Calculated properties

## hcp Al, -1.6% axial strain in the [0001] direction
PBEsol results
calculated band gap: 0.00 eV
lab value: unstrained Al (phase not stated): band gap 0 eV (a metal, no gap)

## AgTlTe<sub>2</sub> in C2/m, monoclinic
r2SCAN+SOC results
mean density of states in a window of roughly ±0.4 eV centred on E<sub>F</sub>: 0.624 states/eV per atom

## MgNi<sub>2</sub>P<sub>2</sub> in I4/mmm, tetragonal
PBEsol results
mean atomic volume: 13.0 Å3/atom

## LaNi2Ag3 in P6/mmm
BLYP results
mean atomic volume: 19.8 Å3/atom

## Be<sub>5</sub>Cu in F-43m, cubic
LDA results
lowest optical-branch frequency at the BZ center (negative for an imaginary mode): 255.8 cm-1

## Hf<sub>2</sub>RuPd in Fm-3m, cubic
WC results
mean atomic volume: 17.2 Å3/atom

## Na<sub>2</sub>YScSeS<sub>3</sub> in Pm, monoclinic
PBEsol results
remark: doubtful
electron effective mass m*: 0.61 m₀

## Cd<sub>2</sub>Zn<sub>2</sub>Se<sub>3</sub>Te in Pm, monoclinic, shear strain of +4.5% between the [001] and [010] directions
PET-OMAD-S (machine-learned potential) results
strain-induced change in total energy: 2.852 meV/atom
tangential stress: 0.775 GPa

## orthorhombic MgSiO<sub>3</sub> perovskite
HSE06 results
calculated minimum direct band gap: 8.037 eV
lab value: MgSiO3 (enstatite, Pbca): band gap 8.8 eV (300 K, normal-incidence specular reflectance)

## NaRh3B in P6/mmm
PBEsol results
formation energy from the elements: -0.02 eV per atom

## AuSn<sub>2</sub>Sb in R-3m, rhombohedral, biaxially strained by +3% in the (0001) plane, cell otherwise fixed
SCAN+rVV10 results
mean density of states in a window of roughly ±0.2 eV centred on E<sub>F</sub>: 0.503 states/eV per atom
average Fermi velocity: 8.942 10⁵ m/s
strain-induced change in total energy: 21.72 meV/atom
⟨σ<sub>∥</sub>⟩ (tension positive): 4.064 GPa

## CaMg in Pm-3m
PBEsol results
mean atomic volume: 30.2 Å3/atom